Computed values

Q: What does EAM (force field) give for ZrTa$_{4}$ (I4/m)?
A: The compression modulus is 180 GPa.